The initial uptake of HfCl4 after the inhibitor (dimethylamino)trimethylsilane (100 Pa; a full layer wherever it stays) on TiN(111) with a full O layer on the sites of the next N layer and one third of the O terminated by H, versus amorphous SiO2 (4.1 OH/nm²) (precursor gas at 10 Pa) was studied in transition-state theory on rev-vdW-DF2//r2SCAN+rVV10 (no better than guessing on published processes) (remark: this method missed its lab check on sticking probabilities; first steps on ideal surfaces, not a film's selectivity; one patch of a glass that a learned potential made; the slab has a lower form; this approach missed its lab check on selectivity; uptake on SiO2 may be too high; uptake on oxidised TiN is rough), where its log₁₀(r(oxidised TiN)/r(SiO2)), T = 150 °C equals 16.5 and its log₁₀(r(oxidised TiN)/r(SiO2)), T = 250 °C equals 14.3.